First-principles data

DFT (PBEsol) predicts that Al1 Au1 S2 in R-3m has a volume per atom of 19 Å^3/atom. PET-MAD-S 1.6 (machine-learned potential) gives Cu1 S1 Se1 Tl1 in I2₁2₁2₁ a volume per atom of 24 Å^3/atom. CHGNet 0.3.0+D3(BJ) (machine-learned potential) gives ordered In₁.₅Ga₀.₅O₃ in Cmc2₁ (under 12 GPa pressure) a volume per atom of 11 Å^3/atom. HSE06+D3(BJ) predicts that Hf2 P1 S2 in R-3m has a volume per atom of 19 Å^3/atom. PET-OMAD-S (machine-learned potential) predicts that Si1 Ta1 Zr1 in Fmmm has a volume per atom of 17 Å^3/atom. hybrid DFT (HSE06) gives Ce3 Li2 Na1 S6 in C2/m a volume per atom of 23 Å^3/atom. DFT (r2SCAN) gives B1 Ba1 S4 Y1 in C2/m a volume per atom of 23 Å^3/atom. hybrid DFT (HSE06) gives Al2 Cu1 Hf1 in P4/mmm a volume per atom of 16 Å^3/atom.